DFT results

Calculations on a (101) slab of VSbO4 (I41md) (outermost layer half a plane of O, subsurface SbO2, from the bulk band edges) with r2SCAN yield an electron affinity of 4.69 eV.
Calculations on lutetium vacancy diffusion in pyrochlore Lu2Sn2O7 (ion charge: 3, path: the easiest) with HSE06 on a learned potential's paths yield a migration barrier of 2.55 eV.
Calculations on the (100) surface of UAsP (P4/nmm) (ending in UAsP over UAsP) with r2SCAN yield a work function of 4.05 eV.
With HSE06, we obtain for a (112) slab of Zr3SiO8 (I-42m) (outermost layer 3 O, subsurface O and Zr3Si, from the bulk band edges) an electron affinity of 3.55 eV.
Calculations on fluorine on the oxygen site (F_O) in NaW2O5(AsO4) (P212121) (4a (0.05, 0.75, 0.9)) with r²SCAN with HSE06 band edges (remark: further charges may be stable) yield a unpaired electrons (charge +1) of 0.00 and a unpaired electrons (charge 0) of 1.
Calculations on fluorine on the oxygen site (F_O) in ilmenite TiSnO3 with HSE06 yield a transition level above valence band (+1/0) of 1.31 eV and a transition level below conduction band (+1/0) of 0.58 eV.
Calculations on interstitial phosphorus (P_i) in Ga7AlP8 (F-43m) with r²SCAN with HSE06 band edges yield a zero phonon line (hole capture at charge -1) of 1.29 eV, a relaxation energy (hole capture at charge -1) of 0.23 eV, a mean phonon energy (hole capture at charge -1) of 36 meV, a lower bound on the Huang Rhys factor (hole capture at charge -1) of 6.3, a classical barrier to nonradiative capture (hole capture at charge -1) of 1.25 eV and an emission peak if radiative (hole capture at charge -1) of 1.06 eV.
Calculations on carbon on the oxygen site (C_O) in BaGe2O5 (Cmce) (8f site, fractional coordinates 0, 0.17, 0.4) with r²SCAN with HSE06 band edges yield a zero phonon line (electron capture at charge +3) of 1.98 eV, a relaxation energy (electron capture at charge +3) of 1.56 eV, a mean phonon energy (electron capture at charge +3) of 40 meV, a lower bound on the Huang Rhys factor (electron capture at charge +3) of 39.3 and a classical barrier to nonradiative capture (electron capture at charge +3) of 0.03 eV.
Calculations on LaNiBN (P4/nmm) with r2SCAN yield a formation energy of -1.04 eV per atom.
With r2SCAN, we obtain for Ga on Si's site next to In on Si's site in diamond cubic Si (Fd-3m) a transition level above valence band (0/-1) of 0.40 eV and a transition level above valence band (-1/-2) of 0.86 eV.
With r²SCAN with HSE06 band edges, we obtain for an arsenic vacancy (V_As) in monoclinic ZnAs2 (Wyckoff position 4e (0.39, 0.58, 0.72), at the chemical potential limit most favorable to the defect) (remark: further charges may be stable) a formation energy with Fermi level at valence band top (charge +1) of 1.45 eV and a formation energy with Fermi level at valence band top (charge 0) of 2.34 eV.
Calculations on diffusion of interstitial silicon in CrB-type YSi (path: the easiest that leads in all three directions) with r²SCAN on a learned potential's paths yield a migration barrier in all three directions of 1.22 eV.